monoclinic Ga₂TeSeS (space group Cc) by r²SCAN+rVV10 -> Ga a-axis RMS displacement at 298 K 0.111 Å, root-mean-square displacement of gallium atoms along b at 298 K 0.114 Å, rms displacement of Ga along c at 298 K 0.106 Å, Te a-axis RMS displacement at 298 K 0.112 Å, root-mean-square displacement of tellurium atoms along b at 298 K 0.108 Å, rms displacement of Te along c at 298 K 0.100 Å
monoclinic BaPd(SeO₃)₂ (space group C2/c) by r²SCAN -> Se a-axis RMS displacement at 298 K 0.126 Å, root-mean-square displacement of selenium atoms along b at 298 K 0.111 Å, rms displacement of Se along c at 298 K 0.109 Å, O a-axis RMS displacement at 298 K 0.168 Å, root-mean-square displacement of oxygen atoms along b at 298 K 0.132 Å, rms displacement of O along c at 298 K 0.125 Å
orthorhombic SiSeS (space group Ima2) by r²SCAN+rVV10 -> Si a-axis RMS displacement at 298 K 0.100 Å, root-mean-square displacement of silicon atoms along b at 298 K 0.143 Å, rms displacement of Si along c at 298 K 0.142 Å, Se a-axis RMS displacement at 298 K 0.124 Å, root-mean-square displacement of selenium atoms along b at 298 K 0.163 Å, rms displacement of Se along c at 298 K 0.166 Å
monoclinic Cu₂HgSnSeS₃ (space group Cm) by r²SCAN -> S a-axis RMS displacement at 298 K 0.106 Å, root-mean-square displacement of sulfur atoms along b at 298 K 0.108 Å, rms displacement of S along c at 298 K 0.103 Å
orthorhombic Ba(ClO₃)₂ (barium chlorate) (space group Fdd2) by r²SCAN -> O a-axis RMS displacement at 298 K 0.180 Å, root-mean-square displacement of oxygen atoms along b at 298 K 0.172 Å, rms displacement of O along c at 298 K 0.197 Å
rhombohedral PtP₂S₆ (space group R3) by r²SCAN+rVV10 -> rms displacement of Pt along c at 298 K 0.101 Å, rms displacement of Pt perpendicular to c at 298 K 0.073 Å, rms displacement of P along c at 298 K 0.105 Å, rms displacement of P perpendicular to c at 298 K 0.082 Å, rms displacement of S along c at 298 K 0.123 Å, rms displacement of S perpendicular to c at 298 K 0.095 Å
triclinic BaCu₂SiSeS₃ (space group P1) by r²SCAN -> Ba a-axis RMS displacement at 298 K 0.120 Å, root-mean-square displacement of barium atoms along b at 298 K 0.133 Å, rms displacement of Ba along c at 298 K 0.118 Å, Cu a-axis RMS displacement at 298 K 0.158 Å, root-mean-square displacement of copper atoms along b at 298 K 0.124 Å, rms displacement of Cu along c at 298 K 0.172 Å
hexagonal MnMoSe₄ (space group P-6m2) by r²SCAN+rVV10 -> rms displacement of Mn along c at 298 K 0.098 Å, rms displacement of Mn perpendicular to c at 298 K 0.086 Å, rms displacement of Mo along c at 298 K 0.081 Å, rms displacement of Mo perpendicular to c at 298 K 0.067 Å, rms displacement of Se along c at 298 K 0.093 Å, rms displacement of Se perpendicular to c at 298 K 0.084 Å
orthorhombic Mn(OH)Cl (space group Pnma) by r²SCAN+U+rVV10 -> H a-axis RMS displacement at 298 K 0.220 Å, root-mean-square displacement of hydrogen atoms along b at 298 K 0.228 Å, rms displacement of H along c at 298 K 0.138 Å, Cl a-axis RMS displacement at 298 K 0.121 Å, root-mean-square displacement of chlorine atoms along b at 298 K 0.121 Å, rms displacement of Cl along c at 298 K 0.125 Å
orthorhombic SbOF₃ (space group P2₁2₁2₁) by r²SCAN -> F a-axis RMS displacement at 298 K 0.128 Å, root-mean-square displacement of fluorine atoms along b at 298 K 0.124 Å, rms displacement of F along c at 298 K 0.122 Å
rhombohedral CdIn₄P₄S (space group R3m) by r²SCAN+rVV10 -> rms displacement of S along c at 298 K 0.103 Å, rms displacement of S perpendicular to c at 298 K 0.115 Å
BaCoTeO6 (space group C2) by r²SCAN+U -> Ba a-axis RMS displacement at 298 K 0.099 Å, root-mean-square displacement of barium atoms along b at 298 K 0.099 Å, rms displacement of Ba along c at 298 K 0.076 Å, Co a-axis RMS displacement at 298 K 0.066 Å, root-mean-square displacement of cobalt atoms along b at 298 K 0.063 Å, rms displacement of Co along c at 298 K 0.077 Å
Ca2N2S (space group C2/c) by r²SCAN -> Ca a-axis RMS displacement at 298 K 0.098 Å, root-mean-square displacement of calcium atoms along b at 298 K 0.101 Å, rms displacement of Ca along c at 298 K 0.104 Å, N a-axis RMS displacement at 298 K 0.111 Å, root-mean-square displacement of nitrogen atoms along b at 298 K 0.113 Å, rms displacement of N along c at 298 K 0.115 Å
monoclinic SnHPO₃ (tin(II) phosphite) (space group Cc) by r²SCAN+rVV10 -> Sn a-axis RMS displacement at 298 K 0.106 Å, root-mean-square displacement of tin atoms along b at 298 K 0.121 Å, rms displacement of Sn along c at 298 K 0.110 Å, H a-axis RMS displacement at 298 K 0.181 Å, root-mean-square displacement of hydrogen atoms along b at 298 K 0.173 Å, rms displacement of H along c at 298 K 0.189 Å
orthorhombic KVO₂(SO₄) (space group P2₁2₁2₁) by r²SCAN -> S a-axis RMS displacement at 298 K 0.117 Å, root-mean-square displacement of sulfur atoms along b at 298 K 0.107 Å, rms displacement of S along c at 298 K 0.103 Å, O a-axis RMS displacement at 298 K 0.140 Å, root-mean-square displacement of oxygen atoms along b at 298 K 0.133 Å, rms displacement of O along c at 298 K 0.133 Å
monoclinic BaV(PO₄)₂ (space group C2/m) by r²SCAN+U -> P a-axis RMS displacement at 298 K 0.070 Å, root-mean-square displacement of phosphorus atoms along b at 298 K 0.065 Å, rms displacement of P along c at 298 K 0.071 Å, O a-axis RMS displacement at 298 K 0.099 Å, root-mean-square displacement of oxygen atoms along b at 298 K 0.100 Å, rms displacement of O along c at 298 K 0.095 Å
ZnSnAsP (space group Cc) by r²SCAN -> Zn a-axis RMS displacement at 298 K 0.105 Å, root-mean-square displacement of zinc atoms along b at 298 K 0.105 Å, rms displacement of Zn along c at 298 K 0.106 Å, Sn a-axis RMS displacement at 298 K 0.091 Å, root-mean-square displacement of tin atoms along b at 298 K 0.091 Å, rms displacement of Sn along c at 298 K 0.089 Å
monoclinic BaAgAuGeS₄ (space group C2) by r²SCAN+rVV10 -> Ag a-axis RMS displacement at 298 K 0.200 Å, root-mean-square displacement of silver atoms along b at 298 K 0.152 Å, rms displacement of Ag along c at 298 K 0.144 Å, Ba a-axis RMS displacement at 298 K 0.118 Å, root-mean-square displacement of barium atoms along b at 298 K 0.109 Å, rms displacement of Ba along c at 298 K 0.136 Å
rhombohedral ordered Na₀.₅Li₀.₅PbBr₃ (space group R3) by r²SCAN+rVV10 -> rms displacement of Na along c at 298 K 0.176 Å, rms displacement of Na perpendicular to c at 298 K 0.174 Å, rms displacement of Li along c at 298 K 0.214 Å, rms displacement of Li perpendicular to c at 298 K 0.210 Å, rms displacement of Pb along c at 298 K 0.170 Å, rms displacement of Pb perpendicular to c at 298 K 0.166 Å